zinc blende HgTe, single germanium impurity atom by r²SCAN+rVV10 (remark: it replaces Hg) -> dissolution energy at saturation 0.96 eV, solute misfit volume 6.6 Å³ per solute atom
η-AuSn₄ [#68], single silver impurity atom by r²SCAN (remark: it replaces Sn) -> dissolution energy at saturation 0.07 eV, solute misfit volume -8.4 Å³ per solute atom
rock-salt VN [Fm-3m], dilute Zn solute by r²SCAN (remark: it replaces V) -> dissolution energy at saturation 1.36 eV, solute misfit volume 1.2 Å³ per solute atom
Cu₃AsS₄ [#215], single lanthanum impurity atom by r²SCAN (remark: it replaces As) -> dissolution energy at saturation 1.30 eV, solute misfit volume 19.9 Å³ per solute atom
NbRuP [Pnma], dilute Bi solute by r²SCAN (remark: it replaces P) -> dissolution energy at saturation 2.79 eV, solute misfit volume 15.1 Å³ per solute atom
Sr₂IrO₄ [#142], single antimony impurity atom by r²SCAN (remark: it replaces Ir) -> dissolution energy at saturation 0.39 eV, solute misfit volume 5.2 Å³ per solute atom
TaAs [#109], single zirconium impurity atom by r²SCAN (remark: it replaces Ta) -> dissolution energy at saturation 0.40 eV, solute misfit volume 5.3 Å³ per solute atom
Ti₄ON₃ [#221], single antimony impurity atom by r²SCAN (remark: it replaces Ti) -> dissolution energy at saturation 7.35 eV, solute misfit volume 8.7 Å³ per solute atom
V2AlC MAX phase [P63/mmc], dilute Ir solute by r²SCAN (remark: it replaces Al) -> dissolution energy at saturation 0.86 eV, solute misfit volume 0.0 Å³ per solute atom
Hf₃Si₂ [#127], single arsenic impurity atom by r²SCAN (remark: it replaces Si) -> dissolution energy at saturation 0.06 eV, solute misfit volume 1.3 Å³ per solute atom
MgPd₅P [#123], single sulfur impurity atom by r²SCAN (remark: it replaces P) -> dissolution energy at saturation 0.20 eV, solute misfit volume 1.0 Å³ per solute atom
Bi₃Se₄ [#166], single aluminum impurity atom by r²SCAN+rVV10 (remark: it replaces Bi) -> dissolution energy at saturation 0.81 eV, solute misfit volume -14.5 Å³ per solute atom
Chevrel-phase Mo₃S₄, single manganese impurity atom by r²SCAN (remark: it replaces Mo) -> dissolution energy at saturation 0.95 eV, solute misfit volume 2.0 Å³ per solute atom, magnetic moment of the solute atom 2.9 μ_B
pyrochlore Y₂Ir₂O₇, single platinum impurity atom by r²SCAN (remark: it replaces Ir) -> dissolution energy at saturation -0.03 eV, solute misfit volume 0.5 Å³ per solute atom
SrRuO₃ [#167], single cobalt impurity atom by r²SCAN (remark: it replaces Ru) -> dissolution energy at saturation -0.18 eV, solute misfit volume -0.9 Å³ per solute atom, magnetic moment of the solute atom 2.6 μ_B
Cu3Au-type Ni₃Pt, single tin impurity atom by r²SCAN (remark: it replaces Pt) -> dissolution energy at saturation 0.59 eV, solute misfit volume 4.1 Å³ per solute atom